First-principles data

At the r2SCAN level, niobium mononitride (Fm-3m) (in hydrostatic tension) (remark: in r2SCAN the structure is unstable, or nearly so, even before it's strained) shows a triaxial modulus 3B (three times the bulk modulus) of 969 GPa.